## AgAuTe2 (P3m1)
SevenNet-l3i5 (machine-learned potential) results
volume per atom: 30.4 Å3/atom

## Mg2STe (R3m), +4.5% biaxial strain in the (0001) plane
r2SCAN meta-GGA results
strain component in the direction normal to (0001): -3.087 %

## BiTlF6 (R-3), +1.2% isotropic strain within the (10-10) plane
DFT-LDA results
calculated bandgap energy: 2.12 eV

## Ba2CaB2Se4O2 (P-1)
DFT (PBEsol) results
density ρ: 4.543 g/cm3
mean nearest-neighbour (NN) spacing: 1.917 Å
cell parameter a: 6.370 Å
unit-cell parameter b: 6.406 Å
c lattice constant: 6.655 Å
mean first-shell distance ⟨R⟩ for the O site: 1.322 Å

## K2CdZrO4 (I-4)
DD-r2SCANH results
calculated bandgap energy: 5.80 eV

## Ta2HfSiC4 (P3m1)
HSE06 hybrid DFT results
volume per atom: 13.5 Å3/atom

## GaO (Immm)
GLLB-SC results
calculated bandgap energy: 3.12 eV

## HfVGe4 (C2/m)
r2SCAN meta-GGA results
average distance from the V site to its 10 nearest neighbors: 2.707 Å